| Crystal | Space group | System | Functional | Remark | Result | observed |
|---|---|---|---|---|---|---|
| Ruddlesden-Popper Sr3Fe2O6 | - | - | r2SCAN+U | - | net magnetic moment per magnetic atom with unconstrained spin directions 0.00 μ_B | - |
| anorpiment (As2S3) | - | - | G0W0 with spin-orbit coupling | - | calculated bandgap energy 2.98 eV | As2S3 (phase not stated): band gap = 2.5 eV (single crystal, indirect, optical absorption) |
| Cd(NH2)I | Pmma | - | r2SCAN+rVV10 | - | E_f -0.45 eV/atom | - |
| half-Heusler FeTiTe | - | - | HSE06 | - | calculated direct band gap 2.63 eV | - |
| scheelite-type LiScF4 | - | - | the RPA on formation and cohesion (on r2SCAN's orbitals) | - | ACFDT-RPA formation energy -3.84 eV/atom; RPA cohesive energy 5.22 eV/atom | - |
| InAsTe3 | R3m | (0001) surface | r2SCAN+rVV10 | - | E_surf 0.18 J m⁻² | - |
| HfTiSb | Pnma | - | r2SCAN | - | ρ 9.55 g/cm³; ΔE vs. competing phases -39 meV per atom; cohesive energy (E_coh) 5.12 eV/atom; DOS at E_F 0.55 per eV per atom | - |
| Dy4CoAl | F-43m | - | r2SCAN | 4f moments left out; the magnetic order is undecided | magnetic moment per atom 0.01 Bohr magnetons per atom | - |
| BaRuO4 | P21/c | - | r2SCAN | - | calculated bandgap energy 1.19 eV | - |
| SrY2Si3O10 | P-1 | (010) surface | r2SCAN | - | E_surf 0.79 J m⁻² | - |
| half-Heusler ScPtSb | F-43m | (1 1 1) surface | r2SCAN | may be polar | E_surf 1.54 J m⁻² | - |
| CaTi3Bi4 | Fmmm | - | r2SCAN | - | magnetic moment per atom 0.00 Bohr magnetons per atom | - |
| C6H6O8N4 | P21/c | - | derived from diffusion Monte Carlo on cohesion (with LDA's fixed nodes) and from the RPA on formation and cohesion (on r2SCAN's orbitals) | - | RPA underestimation of the cohesive energy 0.25 eV/atom | - |
| RbSrBr3 | Cmcm | - | r2SCAN+rVV10 | - | B_0 20 GPa | - |
| La2TcN3 | Immm | - | r2SCAN | - | maximum magnetic moment on an individual atom 0.69 μ_B; saturation magnetic polarisation J_s 0.00 T; magnitude of the spin polarisation P at the Fermi energy 0.00 %; lowest energy among non-FM spin configurations, referenced to FM -32 meV per magnetic atom | - |
| Ba2MgFe2B2P4O18 | P1 | - | r2SCAN+U | - | magnetic moment per atom 0.00 Bohr magnetons per atom | - |